fcc Cu(100)/cubic TmMg(100) interface / r2SCAN+rVV10 / work of interfacial separation: 2.87 J/m² / d$_{min}$ (film–substrate): 2.54 Å / contact potential difference Φ(Cu) − Φ(TmMg): 1.44 eV
monoclinic MgV$_2$O$_6$(10$\bar{1}$)/monoclinic ZnV$_2$O$_6$(10$\bar{1}$) interface / r2SCAN+rVV10 / work of interfacial separation: 1.54 J/m² / d$_{min}$ (film–substrate): 1.96 Å / interface dipole potential: -0.477 eV
cubic RbMnF$_3$(100)/tetragonal PbF$_4$(001) interface / r2SCAN+rVV10 / work of interfacial separation: 1.23 J/m² / d$_{min}$ (film–substrate): 1.83 Å / interface dipole potential: -4.11 eV
cubic Sr$_3$SnO(100)/fcc Cu(100) interface / r2SCAN+rVV10 / work of interfacial separation: 1.83 J/m² / d$_{min}$ (film–substrate): 2.85 Å / contact potential difference Φ(Sr$_3$SnO) − Φ(Cu): -1.25 eV